We ran DFT-PBEsol on cesium cobalt phosphide (CsCo2P2) [I4/mmm] (uniaxial [001] strain of -1.6%) and found that its softest optical mode frequency at q = 0 (negative if unstable) is 79.51 cm^-1.
We ran DFT-PBEsol on RuCuAl2 [Cmme] and found that its softest optical mode frequency at q = 0 (negative if unstable) is 116.8 cm^-1.